DFT results

When O_i diffusion in intermetallic RuTi (space group Pm-3m) is calculated with RPBE + harmonic transition-state theory on rescaled r2SCAN geometries and vibrations (remark: not checked against measurements), the common logarithm of the diffusion constant in m² s⁻¹ at 100 °C is -28.0, the common logarithm of the diffusion constant in m² s⁻¹ at 400 °C is -18.3, the common logarithm of the diffusion constant in m² s⁻¹ at 800 °C is -13.8, the activation energy for diffusion from the Arrhenius slope at 400 °C is 1.61 eV and the log₁₀[D₀/(m² s⁻¹)] at 400 °C is -6.3.
When I_i diffusion in Pd (space group Fm-3m) is calculated with PBEsol + harmonic transition-state theory on rescaled r2SCAN geometries and vibrations (remark: not checked against measurements; run without spin, though r2SCAN would give the crystal moments; the small cell strains the interstitial, raising its energy; the small cell strains the saddle, raising its energy; one saddle of the network is mostly a move of host atoms, with an assumed prefactor; most of the impurity would be trapped at vacancies, so a measured diffusivity would be lower), the common logarithm of the diffusion constant in m² s⁻¹ at 100 °C is -14.0, the common logarithm of the diffusion constant in m² s⁻¹ at 400 °C is -10.5, the common logarithm of the diffusion constant in m² s⁻¹ at 800 °C is -8.9, the activation energy for diffusion from the Arrhenius slope at 400 °C is 0.58 eV and the log₁₀[D₀/(m² s⁻¹)] at 400 °C is -6.2.
When O_i diffusion in tantalum carbide (Ta2C) (space group P-3m1) (slowest direction, parallel to [001]) is calculated with r2SCAN + harmonic transition-state theory (remark: not checked against measurements; one saddle of the network is mostly a move of host atoms, with an assumed prefactor), the common logarithm of the diffusion constant in m² s⁻¹ at 100 °C is -68.9, the common logarithm of the diffusion constant in m² s⁻¹ at 400 °C is -40.5, the common logarithm of the diffusion constant in m² s⁻¹ at 800 °C is -27.4, the activation energy for diffusion from the Arrhenius slope at 400 °C is 4.72 eV and the log₁₀[D₀/(m² s⁻¹)] at 400 °C is -5.2.
We ran RPBE + harmonic transition-state theory on rescaled r2SCAN geometries and vibrations on I_i diffusion in titanium silicide (TiSi2) (space group Fddd) (slowest diffusion direction [010], axes ordered a ≤ b ≤ c, in the ground state I occupies the site of a kicked-out Si atom) (remark: not checked against measurements; the small cell strains the interstitial, raising its energy; the small cell strains the saddle, raising its energy; one saddle of the network is mostly a move of host atoms, with an assumed prefactor; one hop wasn't confirmed by a DFT saddle, so a barrier may be higher; most of the impurity would be trapped at vacancies, so a measured diffusivity would be lower) and found that its common logarithm of the diffusion constant in m² s⁻¹ at 100 °C is -46.6, its common logarithm of the diffusion constant in m² s⁻¹ at 400 °C is -29.1, its common logarithm of the diffusion constant in m² s⁻¹ at 800 °C is -21.0, its activation energy for diffusion from the Arrhenius slope at 400 °C is 2.91 eV and its log₁₀[D₀/(m² s⁻¹)] at 400 °C is -7.3.
When N_i diffusion in tantalum silicide (TaSi2) (space group P6222) (fast-diffusion direction, parallel to the (001) plane) is calculated with r2SCAN+rVV10 + harmonic transition-state theory on rescaled r2SCAN geometries and vibrations (remark: not checked against measurements; a lower path may have been missed), the common logarithm of the diffusion constant in m² s⁻¹ at 100 °C is -19.4, the common logarithm of the diffusion constant in m² s⁻¹ at 400 °C is -13.6, the common logarithm of the diffusion constant in m² s⁻¹ at 800 °C is -10.9, the activation energy for diffusion from the Arrhenius slope at 400 °C is 0.97 eV and the log₁₀[D₀/(m² s⁻¹)] at 400 °C is -6.3.
We ran r2SCAN+rVV10 + harmonic transition-state theory on rescaled r2SCAN geometries and vibrations on He_i diffusion in intermetallic TiAl (space group P4/mmm) (direction of minimum diffusivity, lying in the (001) plane) (remark: not checked against measurements; run without spin, though r2SCAN would give the crystal moments; most of the impurity would be trapped at vacancies, so a measured diffusivity would be lower) and found that its common logarithm of the diffusion constant in m² s⁻¹ at 100 °C is -10.3, its common logarithm of the diffusion constant in m² s⁻¹ at 400 °C is -8.6, its common logarithm of the diffusion constant in m² s⁻¹ at 800 °C is -7.8, its activation energy for diffusion from the Arrhenius slope at 400 °C is 0.28 eV and its log₁₀[D₀/(m² s⁻¹)] at 400 °C is -6.5.
We ran r2SCAN+rVV10 + harmonic transition-state theory on rescaled r2SCAN geometries and vibrations on C migration by the interstitial mechanism in VSi2 (space group P6222) (in the fastest direction, within the (001) plane) (remark: not checked against measurements; reaching this path from the most stable site may cost more) and found that its common logarithm of the diffusion constant in m² s⁻¹ at 100 °C is -22.7, its common logarithm of the diffusion constant in m² s⁻¹ at 400 °C is -15.5, its common logarithm of the diffusion constant in m² s⁻¹ at 800 °C is -12.1, its activation energy for diffusion from the Arrhenius slope at 400 °C is 1.21 eV and its log₁₀[D₀/(m² s⁻¹)] at 400 °C is -6.5.
We ran r2SCAN + harmonic transition-state theory on Cl migration by the interstitial mechanism in Ni3Al (space group Pm-3m) (remark: not checked against measurements; run without spin, though r2SCAN would give the crystal moments; the small cell strains the interstitial, raising its energy; the small cell strains the saddle, raising its energy; most of the impurity would be trapped at vacancies, so a measured diffusivity would be lower) and found that its common logarithm of the diffusion constant in m² s⁻¹ at 100 °C is -22.0, its common logarithm of the diffusion constant in m² s⁻¹ at 400 °C is -15.1, its common logarithm of the diffusion constant in m² s⁻¹ at 800 °C is -11.8 and its log₁₀[D₀/(m² s⁻¹)] at 400 °C is -6.4.
When B migration by the interstitial mechanism in Ru2Al3 (space group I4/mmm) (in the fastest direction, within the (001) plane) is calculated with RPBE + harmonic transition-state theory on rescaled r2SCAN geometries and vibrations (remark: not checked against measurements), the common logarithm of the diffusion constant in m² s⁻¹ at 100 °C is -28.9, the common logarithm of the diffusion constant in m² s⁻¹ at 400 °C is -18.8, the common logarithm of the diffusion constant in m² s⁻¹ at 800 °C is -14.1, the activation energy for diffusion from the Arrhenius slope at 400 °C is 1.69 eV and the log₁₀[D₀/(m² s⁻¹)] at 400 °C is -6.1.
When Br migration by the interstitial mechanism in RuAl (space group Pm-3m) is calculated with RPBE + harmonic transition-state theory on rescaled r2SCAN geometries and vibrations (remark: not checked against measurements; the small cell strains the interstitial, raising its energy; the small cell strains the saddle, raising its energy; most of the impurity would be trapped at vacancies, so a measured diffusivity would be lower), the common logarithm of the diffusion constant in m² s⁻¹ at 100 °C is -18.0, the common logarithm of the diffusion constant in m² s⁻¹ at 400 °C is -12.6, the common logarithm of the diffusion constant in m² s⁻¹ at 800 °C is -10.2, the activation energy for diffusion from the Arrhenius slope at 400 °C is 0.88 eV and the log₁₀[D₀/(m² s⁻¹)] at 400 °C is -6.0.
When B migration by the interstitial mechanism in TaN (space group P-62m) (at rest B takes a site of N and pushes that atom out, in the fastest direction, along [001]) is calculated with r2SCAN+rVV10 + harmonic transition-state theory on rescaled r2SCAN geometries and vibrations (remark: not checked against measurements; one saddle of the network is mostly a move of host atoms, with an assumed prefactor; most of the impurity would be trapped at vacancies, so a measured diffusivity would be lower), the common logarithm of the diffusion constant in m² s⁻¹ at 100 °C is -49.8, the common logarithm of the diffusion constant in m² s⁻¹ at 400 °C is -30.4, the common logarithm of the diffusion constant in m² s⁻¹ at 800 °C is -21.4, the activation energy for diffusion from the Arrhenius slope at 400 °C is 3.22 eV and the log₁₀[D₀/(m² s⁻¹)] at 400 °C is -6.2.